HSE06 gives InHf2N (space group P6_3/mmc, #194) (remark: doubtful: it includes the strain energy of another functional's geometry) an energy of formation of -1.14 eV per atom.
PBEsol gives Sc4GeSe3 (space group P2/c, #13) an energy of formation of -1.53 eV per atom.
WC gives Li2AgNaRb4Te4 (space group I-42m, #121) an energy of formation of -0.99 eV per atom.
r²SCAN+D3(BJ) predicts that SnAuAs (space group C2, #5) (remark: doubtful: it includes the strain energy of another functional's geometry) has an energy of formation of -0.08 eV per atom.
PBEsol gives CdPb5Se3S3 (space group P4/mmm, #123) an energy of formation of -0.52 eV per atom.
PET-OMat-S (machine-learned potential) gives ordered Sn1.5GeSi0.5N4 (space group R3m, #160) an energy of formation of 0.06 eV per atom.
PET-MAD-S 1.6 (machine-learned potential) gives MgPd5Cd2 (space group I4/mmm) an energy of formation of -0.47 eV per atom.
r²SCAN gives Mo2VC2 (space group R-3m, #166) an energy of formation of -0.30 eV per atom.
vdW-DF-cx gives MgV2B6 (space group P6/mmm) (remark: doubtful: it includes the strain energy of another functional's geometry) an energy of formation of -0.56 eV per atom.
MACE-MPA-0 (machine-learned potential) gives AlMo3Nb3Zr (space group R3, #146) an energy of formation of -0.03 eV per atom.
SevenNet-l3i5 (machine-learned potential) predicts that ordered Cs1.5Rb0.5O (space group P-4m2, #115) has an energy of formation of -0.87 eV per atom.
LDA gives Ni4SiGe (space group Pmn21) (remark: doubtful: it includes the strain energy of another functional's geometry) an energy of formation of -0.49 eV per atom.
r²SCAN gives InCs2Cl5 (space group P4/mmm, #123) an energy of formation of -1.92 eV per atom.
MACE-MPA-0 (machine-learned potential) gives In2Sc2YN5 (space group C2/c, #15) an energy of formation of -1.01 eV per atom.
RPA@r²SCAN gives TaW2 (space group Fd-3m) an energy of formation of 0.10 eV per atom.
r²SCAN predicts that Ga2NbTa2 (space group P4/mbm, #127) has an energy of formation of -0.37 eV per atom.